Al2Se2Te (R3m)
functional: PBE+D3(BJ)
ρ: 4.962 g/cm³
average nearest-neighbor distance ⟨dNN⟩: 2.596 Å
unit-cell parameter a: 3.732 Å
c-axis length: 28.26 Å
average distance from the Al site to its 6 nearest neighbors: 2.659 Å

SnGeSb2S5 (R3m)
functional: rev-vdW-DF2
ρ: 4.575 g/cm³
average nearest-neighbor distance ⟨dNN⟩: 2.666 Å
unit-cell parameter a: 3.892 Å
c-axis length: 49.40 Å
mean first-shell distance at the S site: 2.773 Å

Al4Se3S (P3m1)
functional: PBE+D3(BJ)
ρ: 3.293 g/cm³
average nearest-neighbor distance ⟨dNN⟩: 2.418 Å
unit-cell parameter a: 3.685 Å
c-axis length: 16.16 Å
average distance from the Al site to its 4 nearest neighbors: 2.454 Å

rock salt HfN, (001) biaxial strain, ε = +1.2%
functional: DFT-PBEsol
ρ: 13.85 g/cm³
average nearest-neighbor distance ⟨dNN⟩: 2.235 Å
minimum first-shell coordination distance d_min of N: 2.235 Å
largest N–ligand distance in the first coordination shell: 2.272 Å
strain along the (001) plane normal: -0.448 %
measured: unstrained HfN (fcc, Fm-3m): density 13.84 g/cm³ (theoretical density)

CdTe
functional: DFT-PBE
ρ: 5.497 g/cm³
average nearest-neighbor distance ⟨dNN⟩: 2.866 Å
unit-cell parameter a: 6.619 Å
minimum distance from Cd to any other atom: 2.866 Å
measured: density 5.85 g/cm³ (cubic), a = 6.482 Å (zincblende, 298 K)

α-AuSe, relaxed from C2/m polymorph 2
functional: PBE+D3(BJ)
ρ: 9.952 g/cm³
average nearest-neighbor distance ⟨dNN⟩: 2.475 Å
unit-cell parameter a: 11.79 Å
lattice constant b: 3.794 Å
c-axis length: 8.388 Å
lattice angle β of the conventional cell: 100.9 °

InF3 (Pnma)
functional: DFT-PBEsol
ρ: 6.187 g/cm³
average nearest-neighbor distance ⟨dNN⟩: 2.109 Å
unit-cell parameter a: 5.649 Å
lattice constant b: 6.851 Å
c-axis length: 4.766 Å
average distance from the In site to its 9 nearest neighbors: 2.305 Å
measured: InF3 (hexagonal, R-3c): density 4.39 g/cm³ (298 K)

Y2GaAlN4 (Cmmm)
functional: DFT-PBEsol
ρ: 5.558 g/cm³
average nearest-neighbor distance ⟨dNN⟩: 2.097 Å